Calculated properties

* conversion of Al(CH3)* + H* to Al* + CH4* over Al3Ti(110) with Al termination: optB88-vdW//rev-vdW-DF2 (remark: this method puts whole depositions too far uphill) surface reaction energy ΔE, each adsorbate in its own cell 0.03 eV